Simulation summary

PbHg2MgS4 (space group #82) | PBEsol | electron effective mass 1.23 m_0
V4Co4Si3Ge (space group P-43m) | TASK | electron effective mass 0.39 m_0
MgHgZnS3 (space group #44) | r2SCAN | electron effective mass 0.19 m_0
K2AcSbS4 (space group #10) | r2SCAN (remark: doubtful) | electron effective mass 0.38 m_0
AgYTe2 (space group #160) | HSE03 | electron effective mass 2.03 m_0
Ag3NbS4 (space group #217) | PBEsol | electron effective mass 0.48 m_0
CaAlPO (space group P63mc) | mBJ | electron effective mass 0.40 m_0
CdZn3S2Te2 (space group #6) | LMBJ | electron effective mass 0.24 m_0
FrCsPtH2 (space group #63) | r2SCAN | electron effective mass 0.38 m_0
MgCd4SSe4 (space group Imm2) | PBEsol | electron effective mass 0.09 m_0
NbOsP (space group #216) | r2SCAN | electron effective mass 0.28 m_0
KSnF3 (space group #11) | rev-vdW-DF2 | electron effective mass 0.84 m_0